Calculated properties

compound, symmetry, system, functional, surface energy σ [J m-2]
TlSbO4 (100) surface, "Cmmm, #65", 3.4 Å film, PET-MAD-S 1.6 (machine-learned potential), 2.10